Simulation summary

[r2SCAN] Ga_As defect near the interface between Al2O3 and As-terminated GaAs(001), 6.5 Å into the GaAs from interface 2, the lower As-terminated (001) face of GaAs against Al2O3, at a site bonded to 4 Ga (remark: one site in one model; not converged with the cell's size; the same calculation in HSE06 missed its lab check): transition level above valence band of GaAs (0/-1) = 0.22 eV